At the an optimally tuned hybrid (PBE-based) level, Ca2Mg2Zn4As2Te3Se2 in R3m shows a tuned amount of Fock exchange in the short range of 40.4 % and a spread of the Wannier function used for tuning of 3.11 Å².
At the an optimally tuned hybrid (PBE-based) level, Mg3ZnO4 in C2/m shows a tuned amount of Fock exchange in the short range of 32.5 % and a spread of the Wannier function used for tuning of 0.88 Å².
At the an optimally tuned hybrid (PBE-based) level, Li3AgAu2Ga6O12 in No. 162 shows a tuned amount of Fock exchange in the short range of 27.4 % and a spread of the Wannier function used for tuning of 1.31 Å².
According to an optimally tuned hybrid (PBE-based), BaTeI in No. 71 has a tuned amount of Fock exchange in the short range of 36.3 % and a spread of the Wannier function used for tuning of 3.19 Å².
According to an optimally tuned hybrid (PBE-based), Ag2BiBrClF3 in No. 2 has a tuned amount of Fock exchange in the short range of 43.2 % and a spread of the Wannier function used for tuning of 1.83 Å².
According to an optimally tuned hybrid (PBE-based), Li4Sr2BiSbI2 in R3m has a tuned amount of Fock exchange in the short range of 34.1 % and a spread of the Wannier function used for tuning of 4.27 Å².
According to an optimally tuned hybrid (PBE-based), Hg2Al4SnSiAs8 in No. 5 has a tuned amount of Fock exchange in the short range of 26.4 % and a spread of the Wannier function used for tuning of 3.40 Å².
According to an optimally tuned hybrid (PBE-based), gallium sesquitelluride in No. 9 has a tuned amount of Fock exchange in the short range of 31.0 % and a spread of the Wannier function used for tuning of 3.34 Å².
At the an optimally tuned hybrid (PBE-based) level, Mg2Hg8SeS9 in No. 81 shows a tuned amount of Fock exchange in the short range of 26.7 % and a spread of the Wannier function used for tuning of 2.27 Å².
At the an optimally tuned hybrid (PBE-based) level, Ag2MgSn2Cl8 in No. 34 shows a tuned amount of Fock exchange in the short range of 42.7 % and a spread of the Wannier function used for tuning of 1.37 Å².
At the an optimally tuned hybrid (PBE-based) level, La3NbO7 in No. 62 shows a tuned amount of Fock exchange in the short range of 24.7 % and a spread of the Wannier function used for tuning of 1.57 Å².
At the an optimally tuned hybrid (PBE-based) level, BiAsO3 in No. 14 shows a tuned amount of Fock exchange in the short range of 22.5 % and a spread of the Wannier function used for tuning of 1.20 Å².